First-principles data

Within HSE06, a thin (010)-oriented layer of AgAuCuSn (thickness ≈ 9 Å, indices referred to the ordered cell, Ni substituted for the outermost Ag) is found to have an electronic DOS in a window of about ±0.2 eV centered on the Fermi energy of 0.291 states/eV per atom.
Within PBEsol, the (100) surface of La3AlO [Cmcm] (5.7 Å film) is found to have an electronic DOS in a window of about ±0.2 eV centered on the Fermi energy of 1.086 states/eV per atom.
Nd2Cu2Cd [Cmmm] was studied in HSE06, where its electronic DOS in a window of about ±0.2 eV centered on the Fermi energy equals 0.675 states/eV per atom, its spin polarization around the Fermi energy equals 23.98 % and its maximum atom-resolved spin moment equals 3.147 Bohr magnetons.
Within r2SCAN, a thin (11-20)-oriented layer of ditungsten carbide (W2C) (approx. thickness 10 Å, V instead of the outermost W) is found to have an electronic DOS in a window of about ±0.2 eV centered on the Fermi energy of 0.516 states/eV per atom, a spin polarization around the Fermi energy of 13.50 % and a maximum atom-resolved spin moment of 1.334 Bohr magnetons.
The (100) face of orthorhombic V5Al [Cmmm, #65] (film 8.6 angstroms in thickness) was studied in r2SCAN, where its electronic DOS in a window of about ±0.2 eV centered on the Fermi energy equals 1.179 states/eV per atom.
Within PBEsol, tetragonal HfTi2Si2 [P4/mbm, #127] is found to have an electronic DOS in a window of about ±0.2 eV centered on the Fermi energy of 0.757 states/eV per atom.
The (0001) surface of Rh2NiAl4 [R-3m] (20.0 Å film) was studied in TASK, where its electronic DOS in a window of about ±0.2 eV centered on the Fermi energy equals 0.272 states/eV per atom.
The (11-20) face of trigonal PdNiAuIn2 [P3m1, #156] (film 8.7 angstroms in thickness) was studied in r2SCAN (remark: doubtful), where its electronic DOS in a window of about ±0.2 eV centered on the Fermi energy equals 0.505 states/eV per atom.